First-principles data

With r²SCAN+U, we obtain for Fe₁₁InO₁₆ in Cmcm a per-atom electron population of the occupied O(2p) states of 5.2 and a centre of gravity of the occupied O 2p states with respect to the top of the valence band of -4.45 eV.
With DFT (r2SCAN), we obtain for Tm2O2S in P-3m1 a per-atom electron population of the occupied Tm(5d) states of 1.4, a centre of gravity of the occupied Tm 5d states with respect to the top of the valence band of -3.23 eV, a per-atom electron population of the occupied O(2p) states of 4.9, a centre of gravity of the occupied O 2p states with respect to the top of the valence band of -2.92 eV, a per-atom electron population of the occupied S(3p) states of 4.8 and a centre of gravity of the occupied S 3p states with respect to the top of the valence band of -1.68 eV.